Computed values

Calculations on cubic BN (F-43m) containing 5.3×10²¹ cm⁻³ substitutional C on B sites (6.25% site fraction) (periodically repeated neutral impurity with 3m point symmetry, at the pure host's r2SCAN lattice constants, SOC not included) with HSE06 on r2SCAN geometries (remark: not checked against measurements) yield a calculated bandgap of the undoped material of 5.787 eV and a calculated gap between occupied and unoccupied bands of the doped supercell at the sampled k-points of 1.377 eV.
With r2SCAN+rVV10, we obtain for a shorted capacitor of tetragonal (P4mm) PbTiO3 (001) on SrO-ended SrRuO3(001) and under Au(001) (17 cation planes thick, ending in TiO2, cubic perovskite SrRuO3 and fcc Au strained to fit the film, abrupt single-domain model, polarized away from the top interface) (remark: not checked against measurements) a mean cation–anion relative polar displacement along the plane normal in the bulk of 0.41 Å.